GeOTe (space group P2_1/m) by rev-vdW-DF2 -> average nearest-neighbor distance at the 3-coordinate O site 2.002 angstrom